DFT results

compound & symmetry & case & theory & remark & result \\
\hline
Ba3CaSe4 & Cmmm, #65 & - & SCAN+rVV10 & doubtful & mean electron mass 0.42 electron masses \\
PtPdTe3Se & Cm, #8 & - & rVV10 & - & density of states within about 0.4 eV of the Fermi level 0.471 states/eV per atom \\
Cs2Rb2Li2BiSb & Pm & - & r2SCAN+D3(BJ)-ATM & doubtful & hole mass (harmonic mean over directions) 1.822 m_e \\
AlIn3P4 & Pm-3m, #221 & - & r2SCAN & - & volume 19.7 Å³ per atom \\
LaMn2Ga2 & I4/mmm, #139 & - & MACE-MPA-0 (machine-learned potential) & not the ground state & elastic constant C44 36.30 GPa; Poisson's ratio (Hill average) 0.307; longitudinal speed of sound in a polycrystal 4.062 km/s; transverse speed of sound in a polycrystal 2.145 km/s; elastic Debye temperature 263.7 K \\
α-magnesium sulphate & - & at 5 GPa & PBEsol & - & shear modulus (Hill average) 59.95 GPa; Young's modulus (Hill average) 148.7 GPa; Poisson's ratio (Hill average) 0.240; longitudinal speed of sound in a polycrystal 7.414 km/s; transverse speed of sound in a polycrystal 4.336 km/s \\
W3Ge5As & C2, #5 & - & r2SCAN & - & calculated band gap 0.00 eV \\
TaAu & Cmcm, #63 & - & r2SCAN & - & volume 17.4 Å³ per atom \\
NaAgZnSiTe4 & I-4 & - & PBEsol & doubtful: the cell and its end members may not have kept one structure & energy of mixing from Na2ZnSiTe4 and Ag2ZnSiTe4 in the I-4 structure 10.22 meV/atom \\
Pd2Ni & I4/mmm, #139 & +1% axial strain in the [001] direction & PBEsol & without LO-TO splitting & top optical phonon 238 cm⁻¹ \\
Zr6Ag3AlIn2 & Cmmm & - & PET-MAD-S 1.6 (machine-learned potential) & - & shear modulus (Hill average) 29.21 GPa; Young's modulus (Hill average) 79.75 GPa; highest zone-centre vibration of the computed cell 262.0 cm⁻¹; energy of mixing from Zr2AgAl and Zr2AgIn in the P4/mmm structure 12.25 meV/atom; Poisson's ratio (Hill average) 0.365; longitudinal speed of sound in a polycrystal 4.234 km/s \\
Ba2MgS2Br2 & I4/mmm, #139 & - & r2SCAN & - & mean electron mass 0.76 electron masses \\
MgCd3Zn3Se7 & R3m & - & revM11 & doubtful: the k-mesh, or the interpolation on it, may be too coarse & calculated band gap 10.24 eV \\
GaSc2BP4 & Pm, #6 & - & PBEsol & - & lowest optical phonon at the zone centre (negative if imaginary) 71.41 cm⁻¹ \\
MgZrO3 & Imma & - & r2SCAN & - & calculated band gap 3.63 eV \\
Sr2CuInO3S & P4/nmm, #129 & +1.6% biaxial strain parallel to (001) & PBEsol & - & volume 16.2 Å³ per atom \\
W2OF8 & C2/m, #12 & - & rVV10 & - & volume 15.6 Å³ per atom \\
In2Al3P2Sb3 & R3m & at 1 GPa & r2SCAN & without LO-TO splitting & top optical phonon 436 cm⁻¹ \\
GeSi11C2 & R3m, #160 & -2.4% axial strain in the [0001] direction & r2SCAN & - & volume 17.2 Å³ per atom \\
Ca2SnSe2S2 & Pbam, #55 & - & r2SCAN & - & highest zone-centre vibration of the computed cell 299.3 cm⁻¹; energy of mixing from Ca2SnS4 and Ca2SnSe4 in the Pbam structure -25.36 meV/atom \\
Zn2SeTe & P-4m2, #115 & - & HSE06 & doubtful: it includes the strain energy of another functional's geometry & energy relative to the P3m1 structure -9.54 meV/atom \\
AlBN2 & P-4m2 & -1.5% uniaxial strain along [100] & PBEsol & - & calculated smallest direct gap 2.938 eV \\
Sc3Ni2Hg & P4/mmm & - & LDA & doubtful: it includes the strain energy of another functional's geometry & energy of formation -0.54 eV per atom \\
AlSiP & R3m, #160 & - & SCAN+rVV10 & - & calculated smallest direct gap 2.311 eV \\